{"compound": "tetragonal Cl₅NbRb₂Se", "space_group": "I4mm, No. 107", "system": "neutral Nb-site vacancy, 36-atom host supercell", "method": "BEEF-vdW", "total spin moment per cell [Bohr magnetons]": 1.001, "maximum local spin moment [Bohr magnetons]": 0.374}
{"compound": "rhombohedral strontium molybdenum oxide Sr₃MoO₆", "space_group": "R3̄, No. 148", "system": "neutral O-site vacancy (site 1 of 2), 40-atom host supercell", "method": "DFT-PBEsol", "total spin moment per cell [Bohr magnetons]": 2}
{"compound": "MnCu2Al Heusler alloy", "space_group": "Fm-3m", "system": "Si substituting for Al, 25% Si", "method": "DFT-PBEsol", "total spin moment per cell [Bohr magnetons]": 13.88, "maximum local spin moment [Bohr magnetons]": 3.416}
{"compound": "monoclinic Mg₂S₇SeZn₆", "space_group": "Cm, No. 8", "system": "neutral Mg-site vacancy (site 1 of 2), 32-atom host supercell", "method": "DFT-PBEsol", "remark": "doubtful: the moment doesn't fit the electron count, so bands are partly filled on this k-mesh", "total spin moment per cell [Bohr magnetons]": 0.582, "maximum local spin moment [Bohr magnetons]": 0.142}
{"compound": "Ga3Al5N8", "space_group": "Pm", "system": "Mg substituting for Al (site 3 of 4), 1 in 10", "method": "DFT-r2SCAN", "remark": "doubtful: the moment doesn't fit the electron count, so bands are partly filled on this k-mesh", "total spin moment per cell [Bohr magnetons]": 0.799, "maximum local spin moment [Bohr magnetons]": 0.164}
{"compound": "orthorhombic lanthanum niobium oxide La₃NbO₇", "space_group": "C222₁, No. 20", "system": "Sr atom occupying a La lattice site (6-fold site), x_Sr = 16.7%", "method": "TASK", "total spin moment per cell [Bohr magnetons]": 0.999, "maximum local spin moment [Bohr magnetons]": 0.175}
{"compound": "rhombohedral Ni₂O₆SbSc", "space_group": "R3, No. 146", "system": "Ge atom occupying a Ni lattice site (site 2 of 2), substitution level 1/8", "method": "DFT-PBEsol", "total spin moment per cell [Bohr magnetons]": 2, "maximum local spin moment [Bohr magnetons]": 1.419}
{"compound": "AlICl6", "space_group": "P21", "system": "Te substituting for I, 1 in 6", "method": "HLE17", "total spin moment per cell [Bohr magnetons]": 1, "maximum local spin moment [Bohr magnetons]": 0.493}
{"compound": "Ba2V3O9", "space_group": "P21", "system": "Nb substituting for V (site 3 of 3), 1 in 6", "method": "DFT-r2SCAN", "total spin moment per cell [Bohr magnetons]": 2, "maximum local spin moment [Bohr magnetons]": 1.536}
{"compound": "rhombohedral cesium scandium sulfide CsScS₂", "space_group": "R3̄m, No. 166", "system": "neutral native Sc interstitial, 28-atom host supercell", "method": "DFT-r2SCAN", "remark": "doubtful: the moment doesn't fit the electron count, so bands are partly filled on this k-mesh", "total spin moment per cell [Bohr magnetons]": 2.55, "maximum local spin moment [Bohr magnetons]": 0.466}
{"compound": "hexagonal gallium aluminum antimonide Ga₂AlSb₃", "space_group": "P6₃mc, No. 186", "system": "neutral Sb-site vacancy (next to 3 Al and 1 Ga), 36-atom host supercell", "method": "DFT-HSE06", "remark": "doubtful", "total spin moment per cell [Bohr magnetons]": 1}
{"compound": "orthorhombic barium calcium oxide BaCaO₂", "space_group": "Pnma, No. 62", "system": "Y atom occupying a Ba lattice site, substitution level 1/8", "method": "BLYP", "remark": "doubtful: the moment doesn't fit the electron count, so bands are partly filled on this k-mesh", "total spin moment per cell [Bohr magnetons]": 0.778, "maximum local spin moment [Bohr magnetons]": 0.138}
{"compound": "rhombohedral zinc oxide ZnO", "space_group": "R3m, No. 160", "system": "neutral Zn-site vacancy (site 3 of 3), 24-atom host supercell", "method": "BEEF-vdW", "total spin moment per cell [Bohr magnetons]": 1.912, "maximum local spin moment [Bohr magnetons]": 0.319}
{"compound": "H₂S₂SeTh₂", "system": "Bi atom occupying a Se lattice site in a sheet, substitution level 1/4", "method": "r2SCAN+D4", "total spin moment per cell [Bohr magnetons]": 1, "maximum local spin moment [Bohr magnetons]": 0.395}
{"compound": "rhombohedral magnesium vanadium iodide MgVI₄", "space_group": "R3̄m, No. 166", "system": "Li atom occupying a Mg lattice site, substitution level 1/4", "method": "DFT (LDA)", "total spin moment per cell [Bohr magnetons]": 11.08, "maximum local spin moment [Bohr magnetons]": 2.690}
{"compound": "trirutile O₆Ta₂V", "system": "Pt atom occupying a Ta lattice site, substitution level 1/8", "method": "DFT-r2SCAN", "remark": "not the ground state; doubtful: the moment doesn't fit the electron count, so bands are partly filled on this k-mesh", "total spin moment per cell [Bohr magnetons]": 10.33, "maximum local spin moment [Bohr magnetons]": 2.037}